Calculated properties

4H-silicon carbide, arsenic-vacancy pair (As_Si–V_Si), kk configuration on Si sites, total magnetic moment 2 μ_B for q = -1 and 1 μ_B for q = -2 | r2SCAN meta-GGA (remark: the spin is unsure; such values missed their lab check) | photoluminescence linewidth at 0 K for recombination of a valence-band hole with the defect in charge state -2 0.36 eV
breaking of the Zr-O bond in a cluster model of ZrO2, Zr(OH)3-OZr(OH)3, on reaction with H3PO4 in the aqueous phase, no additional explicit H2O molecules, 1 mol/L etchant, path in which the incoming group first binds to the metal | PBE0-D3(BJ)/SMD//B3LYP-D4 (remark: this method missed its lab check; includes the metal's uptake of water; the metal may hold too few waters; forms with a further bridge, which can be much lower, were left out) | relative Gibbs energy of the pre-reactive complex (25 °C, separated reactants as zero) -30.9 kJ/mol | ΔG of the first intermediate (bond unbroken, new non-aqua ligand on the metal) vs. separated reactants at 25 °C -31.5 kJ/mol | ΔG(separated reactants → Int2) at 25 °C, with the bond still intact and a new ligand other than water on the metal -73.2 kJ/mol | G(TS3, H transfer) − G(isolated reactants) at 25 °C -49.9 kJ/mol | Gibbs free energy of the third intermediate (bond intact, new non-water ligand on the metal) relative to the separated reactants at 25 °C -46.0 kJ/mol | Gibbs free energy of TS4 (Zr–O bond formation) relative to the separated reactants at 25 °C -41.5 kJ/mol
bare (111)-oriented Cu, band of the bend of CH bonded to two C and Cu (mixed with the bend of CH bonded to two C and Ru; the 6th highest in wavenumber of 8 such; one mode per cell) at the reacting site after the step RuCp2 → Ru(C5H5)* + C5H5*, 0.9 nm² supercell | r2SCAN+rVV10 (remark: such values missed their lab check in r2SCAN+rVV10; the product may have lower forms) | wave number (harmonic) 812 cm⁻¹
Ga7AlAs8 (F-43m), interstitial Fe, an ordered alloy, with the pure elements as reservoirs | r2SCAN with HSE06 band edges (remark: a lower state may be missing; not checked against measurements) | midgap formation energy 2.33 eV | q minimizing the formation energy E_f(q) at EF = Eg/2 above the VBM 1 e